When SrCa3Pt (Pm-3m) is calculated with r²SCAN+rVV10, the formation energy is -0.45 eV/atom. When MgAu2Ga (P4/mmm) is calculated with HSE06, the formation energy is -0.36 eV/atom. When CsRbTe (F-43m) is calculated with HSE06, the formation energy is -1.12 eV/atom. We ran MS-PBEl on Zr2NbMoN4 (Pmm2) and found that its formation energy is -1.08 eV/atom. We ran PBEsol on CuPtF6 (R-3) and found that its formation energy is -1.39 eV/atom. When MgAg2GeSSe3 (Cm) is calculated with MS2 (remark: doubtful: it includes the strain energy of another functional's geometry), the formation energy is -0.45 eV/atom. We ran r²SCAN on Pd2CuIn (P4/mmm) and found that its formation energy is -0.43 eV/atom. We ran r²SCAN on La4O4TeS (Cmmm) and found that its formation energy is -3.38 eV/atom. We ran HSE06 on TiNbP2 (P-3m1) and found that its formation energy is -1.13 eV/atom. We ran r²SCAN on MgCd2SnO4 (R3m) and found that its formation energy is -1.43 eV/atom. When Si3Ge (C2/m) is calculated with PET-MAD-S 1.6 (machine-learned potential), the formation energy is 0.02 eV/atom. We ran PBEsol on PtRhIn2 (P4/mmm) and found that its formation energy is -0.41 eV/atom.